First-principles data

ordered Mg0.125Zn0.875Se (space group F-43m), hydrogen at the selenium position (H_Se), ordered alloy, 16e Wyckoff site, mixed Zn3Mg1 coordination shell, average bond length 2.47 Å | DD-RSH-CAM (remark: this method missed its lab check) | most positive stable charge state: 1 e | lowest stable net charge: -1 e